DFT results

Boltzmann equation in r2SCAN+U gives the strontium lead copper oxide Sr3PbCu8O8 [P-1] (temperature: 300) a mean width of the phonons, as a share of their frequency, at 300 K by the Boltzmann equation in r2SCAN+U of 8.18 %.
r2SCAN, Reuss's bound at 300 K predicts that Hf3TiNi2 intermetallic [Fd-3m] has a Reuss bulk modulus at 300 K by r2SCAN of 132.1 GPa.
r2SCAN predicts that the titanium niobium vanadium oxide TiNbVO6 [Cm] (remark: the magnetic order is undecided) has a largest atomic moment of 1.45 μB, a magnetisation of 0.24 T and a lead of parallel spins over the best other order of -1 meV per magnetic atom.
r2SCAN predicts that the indium molybdenum oxide In6MoO12 [R-3] has a shear modulus of 68 GPa and a Young's modulus of 179 GPa.
phonons alone in r2SCAN, at 300 K gives Ca3AsSe [P3m1] (spin-orbit: if heavy) a phonon-limited resistivity at 300 K in r2SCAN, with any correction for spin-orbit coupling of 154.07 μΩ cm and a mean free path of electrons at 300 K in r2SCAN, with any correction for spin-orbit coupling of 4.2 nm.
r2SCAN+U predicts that TiOS [P213] has a bulk modulus of 152 GPa.
Boltzmann equation in r2SCAN+U predicts that majindeite (Mg2Mo3O8) has a share of the lattice thermal conductivity that is tunnelling between modes in r2SCAN+U at 300 K of 2 %, a ratio of the best direction's lattice thermal conductivity to the worst's at 300 K by the Boltzmann equation in r2SCAN+U of 1.87, a lattice thermal conductivity in its worst direction at 300 K by the Boltzmann equation in r2SCAN+U of 12.07 W/(m K), a mean width of the phonons, as a share of their frequency, in r2SCAN+U at 300 K of 0.8 % and a mean lattice thermal conductivity at 300 K by the Boltzmann equation in r2SCAN+U of 19.11 W/(m K).
r2SCAN gives NbSbO4 [Pna21] a net moment of 0.00 μB/atom.
r2SCAN+U predicts that Sm2Gd2Cu2TiO10 [P21/c] (remark: 4f moments left out) has a net moment of 0.00 μB/atom.
HSE06 gives Cs2Mg2(SO4)3 [P213] (remark: without LO-TO splitting) a top optical phonon of 1244 cm-1.
r2SCAN gives Cu6Zn6Al [Fmm2] a net moment of 0.00 μB/atom.
r2SCAN+D4 predicts that GaGeSe [P-3m1] has a shear modulus of 23 GPa and a Young's modulus of 57 GPa.
r2SCAN predicts that the (11-20) face of zinc beryllium selenide ZnBe2Se3 [P3m1] has an ionization energy of 6.04 eV.
r2SCAN+rVV10 gives La4GeI5 [C2/m] a ratio of the second-greatest to the greatest of the three principal plasma energies of 0.50, a share of sunlight that a flat surface absorbs of 72 %, a transmittance of daylight through a film 10 nm thick of 69 %, a plasmonic quality −ε1/ε2 at 633 nm of 0.00, a reflectance at 633 nm of 18 % and a contrast of the reflectance between polarisations at 633 nm of 6 points.
r2SCAN predicts that the lithium titanium boride LiTiB4 [P6/mmm] has a net moment of 0.00 μB/atom.
r2SCAN predicts that Ti3O2N2 [Cmmm] has a bulk modulus of 212 GPa.
r2SCAN's bands fitted to HSE06's (with spin-orbit coupling) predicts that GaSn2Bi intermetallic [I-42d] has a band gap of the bands used, in HSE06 with spin-orbit coupling, negative for an overlap of -0.51 eV.
r2SCAN predicts that the lutetium rhodium germanide LuRhGe2 [Pnma] has a calculated band gap of 0.00 eV.
PBEsol predicts that the (211) face of scandium zinc oxide Sc3ZnO [Pm-3m] has a surface energy of 1.73 J/m2.
r2SCAN with the gap of HSE06, with independent particles gives the strontium lanthanum nickel hydride SrLaNiH5 [P21/m] a film's extinction coefficient k at 193 nm of 1.41 and a film's refractive index n at 193 nm of 1.98.
strained cells' levels (r2SCAN, without spin-orbit coupling) predicts that GaPSe4 [P-42c] has an electrons' deformation potential of 2.1 eV.
r2SCAN predicts that the (021) surface of Cs2ZrTe3 [P21/c] has a surface energy of 0.25 J/m2.
r2SCAN gives the scandium zinc boride Sc7Zn3B10 [Amm2] a bulk modulus of 138 GPa.
r2SCAN predicts that KAg3Au2 intermetallic [P6/mmm] has a volume of 21.7 Å³/atom.
r2SCAN gives the sodium tin osmium fluoride NaSn3OsF3 [R3m] a calculated least direct gap of 1.91 eV.
HSE06 gives La2Sn2O7 pyrochlore a net moment of 0.00 μB/atom.
r2SCANh, of the electrons alone, at long wavelengths predicts that NaBiTi2O2F8 [C2] has a birefringence of 0.283 and a refractive index of 1.733.
r2SCAN gives AlRhO3 [R3m] a calculated band gap of 2.24 eV.
r2SCAN gives Li2InAl intermetallic [F-43m] a width of the hyperbolic range of photon energy of 0.00 eV, a chroma C* of 4, a lightness L* of 83, a redness a* of 2, a yellowness b* of -3 and a least plasma energy over polarisations of 2.50 eV.
r2SCAN+U, with Tb³⁺ and U = 5 eV predicts that Tb12P3Se10 [R3] (U: 5, valence: 3) has a position of the highest filled 4f level by r2SCAN+U of -4.7 eV and a position of the lowest empty 4f level by r2SCAN+U of 1.4 eV.
DD-r2SCANH gives AlSi2P [R3m] a calculated band gap of 1.51 eV.
r2SCAN gives the (001) face of sodium gallium tin oxide NaGaSnO4 [Pnma] an ionization energy of 6.96 eV.